Computed values

Cd4Sn3GeAs8 in C2 by PET-MAD-S 1.6 (machine-learned potential) → formation energy -0.18 eV/atom
cubic ZrCu$_{2}$Ga(110) surface in Fm$\bar{3}$m, film thickness 6.5 Å by DFT (LDA) → work function φ 4.58 eV
rhombohedral ordered CdS$_{0.6}$Te$_{0.4}$ in R3m by optPBE-vdW (remark: doubtful: it includes the strain energy of another functional's geometry) → formation energy -0.57 eV/atom
Gd3InO6 in Cmc21, neutral In-on-Gd antisite (site 1 of 2), 40-atom cell, from the pure elements by DFT-PBEsol → E$_{form}$ 5.66 eV
trigonal CsNaHgF$_{6}$ in P312, neutral F vacancy (V$_{\mathrm{F}}$), 27-atom supercell, referenced to the pure elements by DFT-HSE06 (remark: doubtful: it includes the strain energy of another functional's geometry) → E$_{form}$ -1.35 eV
cubic TiTaNbRh(110) surface in F$\bar{4}$3m, film thickness 6.7 Å by GAM → work function φ 4.22 eV
Mg3Sc2Ru in P4/mmm, Cd substituting for Mg (next to 12 Mg), 1 in 27 by PET-OMat-S (machine-learned potential) → substitution energy E$_{sub}$ -0.30 eV
CoSb2-type rhodium diphosphide by GW (G0W0 from r2SCAN) → calculated E$_{gap}$ 0.88 eV [measured: optical gap 1.0 eV (powder, 298 K, approximate, diffuse reflectance)]
Zr3WN6 in Cmc21, neutral Ar interstitial, 40-atom cell, from the pure elements by DFT-HSE06 (remark: doubtful: it includes the strain energy of another functional's geometry) → E$_{form}$ 8.24 eV
IrRhPd in P-3m1, (10-10) surface, 7.0 Å film by HSE03 (remark: doubtful: it includes the strain energy of another functional's geometry) → specific surface energy 2.31 J m-2
hexagonal perovskite Ba$_{5}$Ta$_{4}$O$_{15}$ by LAK → calculated widest band gap in the vicinity of the Fermi level 3.810 eV, calculated energy gap between occupied and unoccupied states 3.810 eV [measured: optical gap 3.97 eV (hexagonal layered perovskite, powder, 298 K, UV-vis diffuse reflectance)]
orthorhombic MgAg$_{2}$Ga$_{5}$ in Pbam, Si dopant on a Ga site (Si$_{\mathrm{Ga}}$) (site 2 of 3), 1 in every 20 substituted by DFT-PBEsol → substitution energy E$_{sub}$ 0.55 eV
monoclinic ordered Mg$_{0.5}$Zn$_{0.5}$Se in Cm, Al dopant on a Zn site (Al$_{\mathrm{Zn}}$) (site 1 of 2), biaxially strained by +0.8% in the (10$\bar{1}$0) plane ({211} in cubic notation), substituted fraction 1/8 by DD-r2SCANH (remark: doubtful) → total magnetization of the cell 0.000 μ_B, maximum spin magnetic moment on a single atom 0.000 μ_B
tetragonal LaFeSi in P4/nmm by DFT-r2SCAN → N(E) within ~0.4 eV of E$_{F}$ 0.827 states/eV per atom
hexagonal Mg$_{14}$GaSn in P$\bar{6}$m2, neutral Mg vacancy (V$_{\mathrm{Mg}}$) (next to 2 Ga and 10 Mg), 32-atom supercell, referenced to the pure elements by r2SCAN+rVV10 (remark: doubtful: it includes the strain energy of another functional's geometry) → E$_{form}$ 0.78 eV
monoclinic ordered In$_{0.25}$Ga$_{0.75}$P$_{0.75}$Sb$_{0.25}$ in Cm by DFT-r2SCAN → volume 23.7 Å^3/atom
ZrTiSn, (001) surface slab, around 8 Å in thickness, indices relative to the ordered structure's axes, outermost Sn exchanged for Ga by DFT-PBEsol → average nearest-neighbor distance 2.802 Å, thickness d from the bottommost to the topmost atom 4.750 Å, separation between a replacement atom and the closest atom in the rest of the thin film 2.790 Å
trigonal ordered Sr$_{0.5}$Ca$_{0.5}$Pt$_{4}$B in P$\bar{3}$1m, neutral Pt vacancy (V$_{\mathrm{Pt}}$) (6-fold site), 36-atom simulation cell by DFT-r2SCAN → N(E) within ~0.4 eV of E$_{F}$ 0.455 states/eV per atom
orthorhombic Pu$_{2}$RuOsB$_{8}$ in Amm2 by DFT-HSE06 (remark: not the ground state) → N(E) within ~0.4 eV of E$_{F}$ 0.118 states/eV per atom, spin polarization near the Fermi level 22.08 %, maximum spin magnetic moment on a single atom 4.413 μ_B
monoclinic Y$_{4}$SiSeS$_{2}$ in P2/m by DFT-PBEsol → formation energy -1.79 eV/atom
rhombohedral ordered MgS$_{0.5}$Te$_{0.5}$(11$\bar{2}$0) surface in R3m, film thickness 12.8 Å by DFT-PBEsol → ionisation energy 5.57 eV
monoclinic vanadium diselenide in C2/m by r2SCAN+D3(BJ) → N(E) within ~0.4 eV of E$_{F}$ 0.586 states/eV per atom
tetragonal CeAgAs$_{2}$(100) surface in P4/nmm, film thickness 6.1 Å by optPBE-vdW → magnetic moment 0.12 Bohr magnetons per atom
ZnIn3AsTe4 in P1, Ga substituting for Zn, 1 in 4 by DFT-HSE06 → calculated widest band gap in the vicinity of the Fermi level 1.245 eV, calculated energy gap between occupied and unoccupied states 0.000 eV